Calculated properties

r²SCAN predicts that BaCrPuN<sub>4</sub> in P-1 has an n-type DOS effective mass of 6.1 mₑ, a CB effective density of states at room temperature of 3.8e+20 per cm³, a separation between the lowest conduction band and the next one of the same spin of 0.06 eV, an energy offset to the CBM of the other spin channel of 0.81 eV, an effective mass of a hole (m*<sub>h</sub>) of 4.7 mₑ and a density of states effective mass of holes of 3.1 mₑ.
r²SCAN predicts that Sr4Ru6O18F in I23 has a mean Bader charge on strontium atoms of 1.70 e, a mean Bader charge on ruthenium atoms of 2.02 e, a mean Bader charge on oxygen atoms of -1.01 e and a mean Bader charge on fluorine atoms of -0.87 e.
r²SCAN+rVV10 predicts that RbLiZrTe<sub>3</sub> in P2<sub>1</sub>/m has a convex hull distance ΔE<sub>hull</sub> of 0.0 meV per atom, an energy of cohesion of 3.84 eV atom⁻¹, a density ρ of 4.78 g cm⁻³ and a ΔH<sub>f</sub> (incl. SOC) of -1.174 eV atom⁻¹.
r²SCAN+U gives Ce<sub>4</sub>IrBr<sub>5</sub> in C2/m an occupation n_4p per Br atom of 5.4 and a centroid of the occupied Br 4p PDOS (E<sub>F</sub> = 0) of -5.44 eV.
r²SCAN+U predicts that Rb<sub>2</sub>NaMn<sub>3</sub>F<sub>12</sub> in P-1 has a J<sub>s</sub> of 0.52 T.
r²SCAN+rVV10 gives BaHCl<sub>3</sub> in P2<sub>1</sub>/c a H quadrupolar coupling constant C<sub>Q</sub> (absolute value) of 0.079 MHz and a frequency of the uppermost H NQR line of 0.060 MHz.
r²SCAN with spin–orbit coupling predicts that SrCdSbBr in R-3m has a r2SCAN E<sub>g</sub> w/ SOC of 0.52 eV.
r²SCAN gives LiZnInCl6 in P-31c an occupation n_3d per Zn atom of 10, an occupied Zn 3d band centre relative to the VBM of -4.79 eV, an occupation n_5s per In atom of 0.8, an occupied In 5s band centre relative to the VBM of -6.04 eV, an occupation n_5p per In atom of 1.4 and an occupation n_3p per Cl atom of 5.5.
r²SCAN predicts that ThAl<sub>2</sub> in Fd-3m has a mean Bader charge on thorium atoms of 1.00 e and a mean Bader charge on aluminum atoms of -0.50 e.
r²SCAN predicts that D019 Zr<sub>3</sub>Al (remark: metallic, and in good metals electrons carry most of the heat) has an electron thermal conductivity k<sub>e</sub> at room temperature (WF law) of 13 W/mK, a Pugh's ratio B/G of 2.09, a longitudinal sound velocity of 5.30 km/s, a transverse elastic wave velocity v<sub>t</sub> of 2.86 km/s, an average speed of sound of 3.20 km/s, a characteristic Debye temperature Θ of 344 K and a glass limit of κ<sub>lat</sub> of 0.80 W/mK.
r²SCAN+rVV10 predicts that Y<sub>6</sub>Sn<sub>2</sub>SbTe<sub>3</sub> in C2/m has a calculated E<sub>g</sub>^SOC of 0.00 eV.
r²SCAN predicts that HfNiAu in Cmcm has an ε″ (interband, 0.5 eV) of 3.6, an ε″ (interband, 0.75 eV) of 5.1, an ε″ (interband, 1 eV) of 13, an ε″ (interband, 1.25 eV) of 12, an ε″ (interband, 1.5 eV) of 11 and an ε″ (interband, 2 eV) of 12.
r²SCAN predicts that SrCu<sub>4</sub>Al<sub>6</sub> in P-6m2 has a stiffness matrix element C<sub>11</sub> of 160 GPa, a stiffness matrix element C<sub>12</sub> of 67.2 GPa, a stiffness matrix element C<sub>13</sub> of 56.1 GPa, a stiffness matrix element C<sub>33</sub> of 184 GPa and a stiffness matrix element C<sub>44</sub> of 69.9 GPa.
r²SCAN with spin–orbit coupling gives CuInHfTe<sub>2</sub>Se in Cmcm a spin-splitting energy ΔE (VB) of 0.00 meV, a valence-band spin-splitting constant of 0.00 eV Å, a conduction-band spin splitting of 0.00 meV and a conduction band spin splitting parameter α<sub>c</sub> of 0.00 eV Å.
r²SCAN predicts that technetium trioxide (TcO<sub>3</sub>) in Pm-3m has a cell volume per atom of 13.0 Å³/atom.
r²SCAN+rVV10 gives Sb<sub>2</sub>S<sub>6</sub>O<sub>21</sub> in P-1 a density of states effective mass of holes of 3.9 mₑ, a valence band effective density of states N<sub>v</sub> at room temperature of 1.9e+20 per cm³ and a valence-band separation E<sub>v1</sub> − E<sub>v2</sub> of 0.01 eV.
r²SCAN predicts that Hf<sub>2</sub>Pt in Fd-3m has a convex hull distance ΔE<sub>hull</sub> of 0.0 meV per atom, an energy of cohesion of 6.98 eV atom⁻¹, a density ρ of 15.21 g cm⁻³ and a ΔH<sub>f</sub> (incl. SOC) of -0.859 eV atom⁻¹.
r²SCAN gives Zr<sub>6</sub>AlP<sub>2</sub> in P-62m a width of the hyperbolic region of 0.00 eV and an avg. Im ε<sub>inter</sub> for λ from 800 to 2500 nm of 34.
r²SCAN+rVV10 gives SrHfSb<sub>2</sub> in R-3m a Bader volume averaged over Sr sites of 20.1 Å3, a Bader volume averaged over Hf sites of 16.5 Å3 and a Bader volume averaged over Sb sites of 41.0 Å3.
r²SCAN+rVV10 predicts that BaCuScTe<sub>3</sub> in Cmcm has a bulk modulus of 45 GPa.
r²SCAN predicts that Ca<sub>2</sub>CuNSe in P4/mmm has an EFG V<sub>zz</sub> (Ca) of -7.41 ×10²¹ V/m², a η of the EFG at Ca of 0.12, a Ca quadrupolar coupling constant C<sub>Q</sub> (absolute value) of 7.31 MHz, a frequency of the uppermost Ca NQR line of 1.56 MHz, an EFG V<sub>zz</sub> (Cu) of -11.0 ×10²¹ V/m² and a η of the EFG at Cu of 0.00.
r²SCAN predicts that TaCuGa in Amm2 has a mean Bader charge on tantalum atoms of 0.73 e, a mean Bader charge on copper atoms of -0.45 e and a mean Bader charge on gallium atoms of -0.28 e.
r²SCAN predicts that LaRhCuGa<sub>2</sub> in P4/nmm has a volume-normalized absorption cross section of a small nanosphere in water (400–700 nm) of 23 μm²/μm³ and a volume-normalized absorption cross section of a small nanosphere in water (700–1350 nm) of 5.0 μm²/μm³.
Experimentally, Na2Si2O5 (P21/c) has a refractive index of 1.51 (monoclinic, at 589 nm, middle principal value). r²SCAN shifted to the HSE06 gap gives sodium disilicate (Na<sub>2</sub>Si<sub>2</sub>O<sub>5</sub>) in P2<sub>1</sub>/c a refractive index in the long-wavelength limit of 1.49, a high-frequency dielectric constant ε<sub>∞</sub> of 2.22, a n(589 nm) of 1.50, a zero-frequency electronic birefringence Δn(0) of 0.021, an optical anisotropy Δn (589 nm) of 0.022 and an Abbe number of 73.